Simulation summary

At the DFT-PBE level, orthorhombic ordered Cd0.25Zn0.75S0.5Se0.5 (space group Cmm2) (+0.8% biaxial strain in the (100) plane) shows a longest distance from Zn to its first shell of neighbours of 2.491 Å and a strain normal to the (100) plane of -0.613 %.

According to DFT-PBEsol, monoclinic ordered Cd0.5Zn0.5WO4 (space group P2) (at 10 GPa) has a longest distance from Zn to its first shell of neighbours of 2.180 Å and a change in volume of -5.904 %.

At the DFT-PBE level, monoclinic ordered Cd0.75Zn0.25S0.25Se0.75 (space group Pm) (+0.8% biaxial strain in the (001) plane) shows a longest distance from Zn to its first shell of neighbours of 2.558 Å and a strain normal to the (001) plane of -0.792 %.

At the DFT-PBEsol level, MgZnW2O8 (space group P2) (-1.2% uniaxial strain along [001]) shows a longest distance from Zn to its first shell of neighbours of 2.202 Å and a mean transverse strain of 0.393 %.

At the DFT-PBE level, orthorhombic ZnPdO2 (space group Pmna) (+1% biaxial strain in the (010) plane) shows a longest distance from Zn to its first shell of neighbours of 2.047 Å and a strain normal to the (010) plane of -1.585 %.

According to DFT-PBEsol, ZnC2Se2 (space group Pc) (-1.2% biaxial strain in the (010) plane) has a longest distance from Zn to its first shell of neighbours of 2.491 Å and a strain normal to the (010) plane of 0.848 %.

At the DFT-PBEsol level, MgCd2ZnO4 (space group Cm) (at 5 GPa) shows a longest distance from Zn to its first shell of neighbours of 2.008 Å and a change in volume of -4.080 %.

At the DFT-r2SCAN level, monoclinic ordered Hg0.125Zn0.875Te (space group Pm) (+1.5% biaxial strain in the (010) plane) shows a longest distance from Zn to its first shell of neighbours of 2.699 Å and a strain normal to the (010) plane of -1.058 %.

At the DFT-PBEsol level, orthorhombic ordered Mg0.5Zn0.5O (space group Pmmn) shows a longest distance from Zn to its first shell of neighbours of 2.146 Å.

At the DFT-PBEsol level, Au7Zn (space group P2/m) (+0.75% uniaxial strain along [010]) shows a longest distance from Zn to its first shell of neighbours of 2.942 Å and a mean transverse strain of -0.296 %.

At the DFT-PBE level, CdZn2O3 (space group Imm2) (-0.75% biaxial strain in the (100) plane) shows a longest distance from Zn to its first shell of neighbours of 2.014 Å and a strain normal to the (100) plane of 0.767 %.

At the DFT-r2SCAN level, orthorhombic ordered Cd0.5Zn0.5Te (space group Pmn21) (+2% biaxial strain in the (001) plane) shows a longest distance from Zn to its first shell of neighbours of 2.721 Å and a strain normal to the (001) plane of -1.272 %.

According to DFT (LDA), orthorhombic ordered Hg0.4Zn0.6Se0.2Te0.8 (space group Imm2) (-1.5% biaxial strain in the (001) plane) has a longest distance from Zn to its first shell of neighbours of 2.600 Å and a strain normal to the (001) plane of 1.955 %.

According to DFT-PBE, orthorhombic ordered Mg0.5Zn0.5Te0.25Se0.75 (space group Fmm2) has a longest distance from Zn to its first shell of neighbours of 2.655 Å.

According to DFT-PBEsol, monoclinic ordered Mg0.25Cd0.25Zn0.5O (space group Cm) (+3% uniaxial strain along [010]) has a longest distance from Zn to its first shell of neighbours of 2.033 Å and a mean transverse strain of -1.170 %.

According to DFT-PBE, monoclinic ordered ZnGe0.5Si0.5N2 (space group Pc) (+0.5% biaxial strain in the (100) plane) has a longest distance from Zn to its first shell of neighbours of 2.123 Å and a strain normal to the (100) plane of -0.228 %.

According to DFT-PBEsol, monoclinic Mg5AgAuZn5 (space group Pm) (-1% biaxial strain in the (010) plane) has a longest distance from Zn to its first shell of neighbours of 3.093 Å and a strain normal to the (010) plane of 1.453 %.

At the DFT-PBE level, Cd2ZnTe3 (space group Cm) (-1% uniaxial strain along [001]) shows a longest distance from Zn to its first shell of neighbours of 2.743 Å and a mean transverse strain of 0.316 %.

According to DFT-PBE, Cd4Zn4STe7 (space group Cm) (+2% biaxial strain in the (100) plane) has a longest distance from Zn to its first shell of neighbours of 2.762 Å and a strain normal to the (100) plane of -2.044 %.

According to DFT-PBEsol, monoclinic Hg4Zn2Se3Te3 (space group Pm) (+1% biaxial strain in the (100) plane) has a longest distance from Zn to its first shell of neighbours of 2.673 Å and a strain normal to the (100) plane of -1.079 %.

At the DFT-PBEsol level, monoclinic PbZnS2 (space group Cm) (-1.5% biaxial strain in the (010) plane) shows a longest distance from Zn to its first shell of neighbours of 2.268 Å and a strain normal to the (010) plane of 0.588 %.

According to DFT-PBEsol, monoclinic Mg4CdZnO6 (space group P2/m) (at 4 GPa) has a longest distance from Zn to its first shell of neighbours of 2.206 Å and a change in volume of -2.350 %.

At the DFT-PBEsol level, orthorhombic ordered Cd0.25Mg0.5Zn0.25O (space group Amm2) (+1.2% biaxial strain in the (001) plane) shows a longest distance from Zn to its first shell of neighbours of 2.042 Å and a strain normal to the (001) plane of -1.215 %.

At the DFT-r2SCAN level, monoclinic Cd5ZnSSe5 (space group Cm) (+2.4% uniaxial strain along [010]) shows a longest distance from Zn to its first shell of neighbours of 2.537 Å and a mean transverse strain of -0.851 %.